Simulation summary

Task: estimate the r2SCAN+D3(BJ) result for a magnesium-on-bismuth substitution (Mg$_\text{Bi}$) (6-fold site) in Bi2 Cl1 I1 Se2 (P3m1) (1 out of 8).
Answer: lattice constant a 4.119 Å, lattice constant c 12.72 Å, mean distance from the doped site to its 6 nearest neighbours 2.675 Å and change in volume per atom -3.333 %

Q: What does DFT (r2SCAN) give for Zr substituting for La in LiLa2O3H (Immm) (5.56% Zr)?
A: The lattice constant a is 3.548 Å, the lattice constant b is 3.751 Å, the lattice constant c is 12.87 Å, the mean distance from the doped site to its 9 nearest neighbours is 2.406 Å and the change in volume per atom is -1.384 %.

Q: What does hybrid DFT (HSE06) give for Li3Hg2In3Se8 (P-4)?
A: The lattice constant a is 6.049 Å, the lattice constant c is 11.85 Å, the density is 5.356 g/cm³, the mean distance to the nearest neighbour is 2.580 Å and the mean distance from Se to its 4 nearest neighbours is 2.602 Å.

Task: estimate the DFT (r2SCAN) result for Ge1 Hf1 Ti1 (P4/nmm).
Answer: lattice constant a 3.796 Å and lattice constant c 7.349 Å

Q: What does DFT (r2SCAN) give for Mg1 Sb2 Zr1 (P$\bar{3}$m1)?
A: The lattice constant a is 4.132 Å and the lattice constant c is 6.933 Å.

Task: estimate the DFT (r2SCAN) result for O substituting for N (site 1 of 3) in InGa3Al2N6 (C2) (1 in 18).
Answer: lattice constant a 10.13 Å, lattice constant b 4.564 Å, lattice constant c 6.422 Å, mean distance from the doped site to its 4 nearest neighbours 2.039 Å and change in volume per atom 0.841 %

Q: What does DFT (r2SCAN) give for Cu substituting for Al (next to 6 Al and 8 Ru) in Ru2Al3 (I4/mmm) (1 in 15)?
A: The lattice constant a is 3.079 Å, the lattice constant c is 14.21 Å, the mean distance from the doped site to its 14 nearest neighbours is 2.778 Å and the change in volume per atom is -0.364 %.

Q: What does DFT (r2SCAN) give for an yttrium-on-rhodium substitution (Y$_\text{Rh}$) in Rh3 W1 (P6$_{3}$/mmc) (1 out of 18)?
A: The lattice constant a is 5.534 Å, the lattice constant c is 4.402 Å, the mean distance from the doped site to its 12 nearest neighbours is 2.829 Å and the change in volume per atom is 3.634 %.

Q: What does r2SCAN+D3(BJ) give for Bi1 Cl6 Y1 (C2)?
A: The lattice constant a is 6.934 Å, the lattice constant b is 11.97 Å and the lattice constant c is 6.361 Å.

Q: What does DFT (r2SCAN) give for Pd1 Rh1 Se3 (R$\bar{3}$)?
A: The lattice constant a is 6.391 Å and the lattice constant c is 16.78 Å.

Q: What does DFT (r2SCAN) give for an indium-on-lead substitution (In$_\text{Pb}$) in Cd1 Cs1 K1 Pb1 (Ama2) (1 out of 8)?
A: The lattice constant a is 6.840 Å, the lattice constant b is 8.905 Å, the lattice constant c is 11.51 Å, the mean distance from the doped site to its 2 nearest neighbours is 2.821 Å and the change in volume per atom is 0.003 %.

Task: estimate the DFT (r2SCAN) result for Cr4 Fe1 Ir4 (Imm2).
Answer: lattice constant a 3.659 Å, lattice constant b 7.831 Å, lattice constant c 7.924 Å and mean distance from Cr to its 12 nearest neighbours 2.610 Å

Task: estimate the DFT (r2SCAN) result for a silver-on-palladium substitution (Ag$_\text{Pd}$) (5-fold site) in La1 P1 Pd2 Sb1 (Cmme) (1 out of 12).
Answer: lattice constant a 6.430 Å, lattice constant b 6.433 Å, lattice constant c 10.03 Å, mean distance from the doped site to its 5 nearest neighbours 2.605 Å and change in volume per atom 0.954 %

Q: What does DFT (r2SCAN) give for Ge1 La8 P3 Te4 (R$\bar{3}$m)?
A: The lattice constant a is 8.812 Å and the lattice constant c is 22.35 Å.

Task: estimate the DFT (r2SCAN) result for an aluminum-on-platinum substitution (Al$_\text{Pt}$) in Ag3 Pt1 (Pm$\bar{3}$m) (1 out of 8).
Answer: lattice constant a 4.049 Å, mean distance from the doped site to its 12 nearest neighbours 2.855 Å and change in volume per atom -0.171 %

Q: What does r2SCAN+rVV10 give for a bismuth-on-germanium substitution (Bi$_\text{Ge}$) in Ge1 S3 Tl2 (P$\bar{1}$) (1 out of 6)?
A: The lattice constant a is 6.918 Å, the lattice constant b is 6.620 Å, the lattice constant c is 8.395 Å, the mean distance from the doped site to its 4 nearest neighbours is 2.638 Å and the change in volume per atom is 1.877 %.

Task: estimate the DFT (r2SCAN) result for Pd6 Sb4 Y1 (P$\bar{6}$m2).
Answer: lattice constant a 7.708 Å and lattice constant c 4.159 Å

Task: estimate the DFT (r2SCAN) result for As substituting for O (next to 2 Cu) in Ba2CuO3 (Immm) (1 in 15).
Answer: lattice constant a 3.933 Å, lattice constant b 4.313 Å, lattice constant c 12.98 Å, mean distance from the doped site to its 2 nearest neighbours 2.397 Å and change in volume per atom 7.585 %

Q: What does DFT (r2SCAN) give for Ge1 O4 Ti1 (P2$_{1}$/c)?
A: The lattice constant a is 5.383 Å, the lattice constant b is 4.493 Å, the lattice constant c is 5.357 Å, the density is 5.154 g/cm³, the mean distance to the nearest neighbour is 1.898 Å and the β of the conventional cell is 113.4 °.

Q: What does DFT (r2SCAN) give for N substituting for O (site 6 of 8) in HfTi2GeO8 (Pmm2) (1 in 32)?
A: The lattice constant a is 3.793 Å, the lattice constant b is 3.801 Å, the lattice constant c is 9.888 Å, the mean distance from the doped site to its 5 nearest neighbours is 2.228 Å and the change in volume per atom is 0.327 %.

Q: What does DFT (r2SCAN) give for a manganese-on-tantalum substitution (Mn$_\text{Ta}$) in Ni1 O6 Ta2 (P4$_{2}$/mnm) (1 out of 8)?
A: The lattice constant a is 4.684 Å, the lattice constant c is 9.017 Å, the mean distance from the doped site to its 6 nearest neighbours is 1.922 Å and the change in volume per atom is -2.561 %.

Task: estimate the hybrid DFT (HSE06) result for Cl1 H1 Yb1 (P4/nmm).
Answer: lattice constant a 3.844 Å, lattice constant c 6.925 Å, density 6.800 g/cm³, mean distance to the nearest neighbour 2.533 Å and mean distance from Cl to its 13 nearest neighbours 3.152 Å
When it is measured, a = 3.856, c = 6.806 Å (PbFCl type (matlockite), single crystal, single-crystal X-ray diffraction) and the density is 6.875 g/cm³ (PbFCl type (matlockite), single crystal, X-ray density, single-crystal X-ray diffraction).

Q: What does DFT (r2SCAN) give for a lead-on-bismuth substitution (Pb$_\text{Bi}$) in As1 Bi1 Ca2 (P4/mmm) (1 out of 8)?
A: The lattice constant a is 3.577 Å, the lattice constant c is 8.453 Å, the mean distance from the doped site to its 12 nearest neighbours is 3.532 Å and the change in volume per atom is -0.174 %.

Task: estimate the DFT (r2SCAN) result for ordered Ge$_{2.5}$Si$_{2.5}$C (P1).
Answer: lattice constant a 3.641 Å, lattice constant b 6.430 Å and lattice constant c 9.720 Å

Q: What does DFT (r2SCAN) give for a zinc-on-cadmium substitution (Zn$_\text{Cd}$) (site 1 of 7) in Cd7 S6 Se1 (R3m) (1 out of 21)?
A: The lattice constant a is 4.163 Å, the lattice constant c is 71.48 Å, the mean distance from the doped site to its 4 nearest neighbours is 2.375 Å and the change in volume per atom is -1.202 %.

Task: estimate the DFT (r2SCAN) result for a scandium-on-calcium substitution (Sc$_\text{Ca}$) in As4 Ca2 Mn1 Ni3 (C222) (1 out of 6).
Answer: lattice constant a 5.824 Å, lattice constant b 5.829 Å, lattice constant c 9.810 Å, mean distance from the doped site to its 16 nearest neighbours 3.143 Å and change in volume per atom -1.202 %

Q: What does DFT (r2SCAN) give for Ni1 Sc2 (Fd$\bar{3}$m)?
A: The lattice constant a is 12.06 Å.
When it is measured, a = 12.12 Å (Ti2Ni type).

Task: estimate the DFT (r2SCAN) result for a titanium-on-chromium substitution (Ti$_\text{Cr}$) (site 1 of 2) in Cr3 Se4 (P$\bar{1}$) (1 out of 12).
Answer: lattice constant a 3.649 Å, lattice constant b 6.360 Å, lattice constant c 6.952 Å, mean distance from the doped site to its 6 nearest neighbours 2.635 Å and change in volume per atom 0.015 %

Q: What does DFT (r2SCAN) give for a phosphorus-on-tellurium substitution (P$_\text{Te}$) (site 1 of 3) in La2 Sb1 Te3 (P4/nmm) (8.33% P substitution)?
A: The lattice constant a is 4.441 Å, the lattice constant c is 19.09 Å and the change in volume per atom is -1.910 %.

Task: estimate the DFT (r2SCAN) result for Y2Sc5InN8 (P4/mmm).
Answer: lattice constant a 4.645 Å and lattice constant c 9.217 Å

Q: What does DFT (r2SCAN) give for Al1 Bi1 Pt2 Zr2 (I$\bar{4}$2d)?
A: The lattice constant a is 6.367 Å, the lattice constant c is 12.70 Å, the density is 10.43 g/cm³, the mean distance to the nearest neighbour is 2.682 Å and the mean distance from Zr to its 10 nearest neighbours is 3.011 Å.

Task: estimate the rVV10 result for F1 Se1 Te1 (P$\bar{1}$).
Answer: lattice constant a 3.747 Å, lattice constant b 6.056 Å, lattice constant c 6.861 Å, density 5.470 g/cm³, mean distance to the nearest neighbour 2.454 Å and mean spacing of the layers 5.163 Å